{"formula": "H-covered InP(001), 2×2 reconstructed", "case": "reaction H* → H(g) (desorption of a radical) at a surface P atom, 1.39 nm² periodic cell with one H atom on every dimer", "xc": "r²SCAN+rVV10", "length of the P-H bond before it breaks [Å]": 1.42}